gaseous Y(NH2)(NEtMe)2, name: amidobis(ethylmethylamido)yttrium | ωB97M-V//ωB97X-D3(BJ) | N 2p weight in the hole orbital created by vertical ionization: 73 % | H 1s weight in the hole orbital created by vertical ionization: 18 % | Y 4d weight in the hole orbital created by vertical ionization: 4 % | RMS radius of the orbital vacated by vertical ionization: 1.7 angstrom
InAl3P4 in P-43m, Y on Al's site, an ordered alloy | hybrid DFT (HSE06) | only stable charge state: 0.00 e
HfO₂/SiO₂ gate stack on Si₀.₅Ge₀.₅(001) biaxially strained to Si, Si atom (bonded to 3 O at 1.62 to 1.67 Å and 1 Si at 2.50 Å; 1.4 Å from the defect's centre; 2.4 Å into the amorphous SiO2 from the Si0.5Ge0.5/SiO2 interface at the channel's upper face) at an O vacancy (charge 0; 2.3 Å into the amorphous SiO2 from the Si0.5Ge0.5/SiO2 interface at the channel's upper face) in a stack | PBEsol ΔSCF on HSE06 geometries (remark: atoms' shifts narrowly missed their lab check; one small model of the interface; the alloy is an ordered stand-in; the frozen core made Si's shifts 12% too large in test molecules) | defect-induced shift in the Si 2p binding energy of the same atom: -0.71 eV | ΔEB^initial(Si 2p) vs. the same atom without the defect: -0.09 eV | Si 2p ΔBE, final-state part (with defect minus without, same atom): -0.62 eV
product complex of the gas-phase protolysis Mo((CH3)3CN)2(N(CH3)2)2 + CH3CH(CH3)OH → Mo(CH3CH(CH3)O)((CH3)3CN)2(N(CH3)2) + HN(CH3)2, S = 0 | PBE0-D3(BJ)//ωB97X-D3(BJ) (remark: not checked against measurements) | ΔH_298 with respect to the isolated reactants: -63.5 kJ mol⁻¹
aqueous cleavage of the Si-C bond of Si(OH)-CH2 at a corner of the cage Si4(CH2)6, whose other corners bear H (a cluster model of SiC) by water, cluster + 3 explicit waters, pure water medium, dissociative | PBE0-D3(BJ)/SMD//B3LYP-D4 (remark: this method missed its lab check; no saddle was found, so a constrained structure stands in for it) | Gibbs free energy of TS2 (Si–O bond formation) relative to the separated reactants at 25 °C: 107.0 kJ mol⁻¹
a shorted capacitor of polar (Pca21) ZrO2 (001) between Ti-ended TiN(111) electrodes, 8 cation planes thick, rock-salt TiN strained to fit the film, abrupt single-domain model, polarization counted from cubic fluorite, with 1/2 O removed and 1/2 N added for each outermost cation at its top interface, at the top electrode | TASK on r2SCAN+rVV10 geometries (remark: the same calculation in r2SCAN+rVV10 missed its lab check; a band edge is near the Fermi level in r2SCAN+rVV10, so carriers may spill into the film; electrons in the film probably pin an interface's barrier; includes any change in the interface's bonding) | electron barrier change ΔΦn upon polarization switching (away from the electrode minus toward it): 1.09 eV
hydroxylated m-HfO₂(1̄11) with terminal and bridging OH coverages of 2.3 and 2.3 nm⁻², surface Hf atom (bonded to 6 O, and to O of the adsorbate; 1.6 Å below the adsorbate-free surface's top heavy atom) beside the adsorbed product of the step O-H* + VOCl3 → O-VOCl2* + HCl, 0.76 nm⁻² coverage | r2SCAN ΔSCF on r2SCAN+rVV10 geometries (remark: its lab check passed, but had no case like this; its calibration, in a metal, may not carry over; the product may have lower forms; less sure for a transition metal in a compound) | BE(Hf 4f7/2) relative to E_vac of the surface prior to adsorption (single-line experimental calibration): 21.44 eV
O interstitial near the amorphous Al₂O₃/amorphous InGa₃Zn₂O₈ interface, interface 1, depth 5.8 Å (a-InGa₃Zn₂O₈), coordinated by 1 O at charge +2 and by 1 Ga, 2 In, 1 Zn at charge -2 | hybrid DFT (HSE06) (remark: one site in one model; the glass itself may hold the carrier; this method missed its lab check) | Et − Ev (+2/+1), a-InGa₃Zn₂O₈: 0.94 eV | separation between the amorphous InGa₃Zn₂O₈ conduction-band edge and the +2/+1 trap level, EC − Et: 1.92 eV | Et − Ev (+2/+1), a-Al₂O₃: 0.53 eV | separation between the amorphous Al₂O₃ conduction-band edge and the +2/+1 trap level, EC − Et: 4.91 eV